DFT results

| compound | space group | theory | nearest-neighbour Au–Se distance [angstrom] | nearest-neighbour V–Se distance [angstrom] |
|---|---|---|---|---|
| AuVSe2 | P63/mmc | r2SCAN | 2.43 | 2.52 |